Computed values

Crystal & Space group & Functional & Result & lab value \\
\hline
Ca3SnSe4 & P4/mmm & hybrid DFT (HSE06) & theoretical smallest valence-to-conduction band separation at the same k-point 0.70 eV; theoretical E_g^SOC 0.64 eV & - \\
ordered Mg0.5Cd0.25Zn0.25S & Pmn21 & hybrid DFT (HSE06) & theoretical smallest valence-to-conduction band separation at the same k-point 3.55 eV; theoretical E_g^SOC 3.52 eV & - \\
beta-SbBr3 & - & HSE06+D3 & theoretical smallest valence-to-conduction band separation at the same k-point 3.92 eV; theoretical E_g^SOC 3.68 eV; volumetric mass density 4.69 g/cm^3; decomposition energy ΔE_d (compound minus competing phases) 8 meV/atom & SbBr3 (alpha, P212121): density = 4.36 g/cm³ (calculated from X-ray cell) \\
CuZn2AlTe4 & I-42m & HSEsol & theoretical smallest valence-to-conduction band separation at the same k-point 2.21 eV; theoretical E_g^SOC 1.96 eV; volumetric mass density 5.55 g/cm^3; decomposition energy ΔE_d (compound minus competing phases) 0 meV/atom & - \\